Computed values

* CdSnAsSb in R3m: PET-OMat-S (machine-learned potential) volume per atom 33.0 Å³/atom
* HCdOF, thin film exposing the (010) face, ≈11-Å-thick layer with the outermost F substituted by Br, indices in the ordered crystal's lattice basis: DFT-HSE06 electron affinity 4.66 eV
* tetragonal zircon bismuth vanadate, P at the O position, substituted fraction x = 1/24: AM05 total spin magnetic moment of the cell 1 μ_B, highest spin moment of any atom 0.752 μ_B
* Pt2Pd5 in C2/m, (001) surface, 6.1 Å film: DFT-r2SCAN calculated bandgap 0.00 eV